DFT results

formula; symmetry; case; method; result
MgHOF; Pnma; -; DFT-LDA; "calculated max. energy gap near E_F 4.750 eV; calculated occupied-unoccupied gap 4.750 eV"
trigonal rubidium mercury bismuth bromide RbHgBiBr6 (11-20) surface; P312; 3.7 Å thick film; HSEsol; electron affinity χ 3.32 eV
tetragonal Rh-Pd compound Rh3Pd (110) surface; P4/mmm; 5.7 Å thick film; DFT (PBEsol); vacuum work function 5.09 eV
orthorhombic CdHg4S2Se3 (100) surface; Imm2; 4.3 Å thick film; DFT (r2SCAN); valence band maximum below the vacuum level 5.68 eV
triclinic ZnCd3As4O14; P1; -; DFT-LDA; calculated energy gap 1.78 eV
rhombohedral scandium indium gallium nitride ScIn3GaN5; R3m; -; hybrid DFT (HSE06); calculated energy gap 1.42 eV
tetragonal Pd-Cu-In compound Pd2CuIn; I4/mmm; neutral Cu antisite on the In site, 32-atom simulation cell, with respect to the elemental phases; DFT (PBEsol); formation enthalpy 1.20 eV
orthorhombic Y2Cu2O2SeS; Imma; -; hybrid DFT (HSE06); calculated energy gap 2.53 eV